Calculated properties

Compound, Functional, Result
"Se hop along Si(0)-Si(+1)-X (X = PH in place of O, Si(111)/SiO2 interface, model E, entry #21, r(Si-Si) = 2.38 Å, θ(Si-O-Si) = 127°)", HSE06, reaction energy of the hop 0.409 eV; migration energy barrier 2.18 eV
(11-23) Ru grain boundary containing one S atom in each of interstitial voids 1 and 2, "PET-MAD (a learned potential, grain ang: 16, relaxed ang: 11)", segregation energy normalised per defect -1.68 eV; grain boundary excess volume 1.02 angstrom
"As migration along the NH–Si⁴⁺–O pathway (NH in place of O) at the Si(111)/SiO2 interface (model D, around site 31, Si–O–Si bond angles of 153° and 164°)", PET-MAD (a learned potential), formation energy E_f relative to the atom in bulk crystalline Si 4.47 eV; reaction energy of the hop 0.410 eV
"a Σ19(116) grain boundary in Cu, second form, with its roomy atom taken out and its tight atom taken out", PET-MAD (a learned potential), segregation energy normalised per defect -0.636 eV; grain boundary energy per unit area 1.27 J/m^2; grain boundary excess volume 0.559 angstrom
Ru (10-11) GB with interstitial C (site 1) and a host vacancy (tight site), PET-MAD (a learned potential), segregation energy normalised per defect -0.942 eV; grain boundary energy per unit area 0.849 J/m^2; grain boundary excess volume 0.719 angstrom
atomic oxygen on the Co monolayer supported on Pt(111) at a strain of +3%, PET-MAD (a learned potential), "energy of adsorption of oxygen at 1/4 ML surface coverage -4.98 eV; energy of adsorption of additional oxygen from 1/4 up to 1/2 monolayer coverage -4.44 eV; ΔE_ads(O, 1/2 → 1 ML) -3.75 eV; perpendicular stretch frequency ν⊥ of O adatoms at 1/4 ML 467 1/cm"
Σ9(114) Cu with S_i at GB site 1, PET-MAD (a learned potential), segregation energy normalised per defect 0.0730 eV; grain boundary energy per unit area 0.728 J/m^2; grain boundary excess volume 0.845 angstrom
Al(SH) insertion step at the H3Si–SiH3 bond, "CCSD(T) (PySCF, jul-cc-pV(D+d)Z)", insertion barrier height 132.19 kJ mol⁻¹; energy of reaction -78.99 kJ mol⁻¹; singlet–triplet gap of the inserting species 226.71 kJ mol⁻¹